1. NbPt₂SSe₅ in P3m1, no. 156: rev-vdW-DF2 density of states within about 0.2 eV of the Fermi level 0.330 states/eV per atom
2. Cu₂FeAlO₄ in P3̄1m, no. 162: GAM largest spin moment on one atom 3.997 μB
3. Ga₆AlPSb₆ in Imm2, no. 44: hybrid DFT (HSE06) volume 27.6 Å³/atom
4. TaCo₃ in Pmmn, no. 59: DFT (r2SCAN) theoretical band gap 0.00 eV